O vacancy near the polar 4H-SiC/SiO₂ interfaces (model 3), 0.8 Å deep in amorphous SiO₂ measured from interface 1, SiO₂ on the (0001) Si face of 4H-SiC, site bonded to 2 Si atoms
functional: HSE06 hybrid DFT
remark: one site in one model; one charge is only metastable; this method missed its lab check
+2/0 trap level above the valence band edge of 4H-SiC: -0.22 eV
depth of the +2/0 charge transition level below the conduction band edge of 4H-SiC: 3.36 eV
ε(+2/0) − E_VBM, a-SiO₂: 2.33 eV
(+2/0) charge transition level below the CBM of amorphous SiO₂: 5.15 eV
+1/0 trap level above the valence band edge of 4H-SiC: -1.09 eV
depth of the +1/0 charge transition level below the conduction band edge of 4H-SiC: 4.22 eV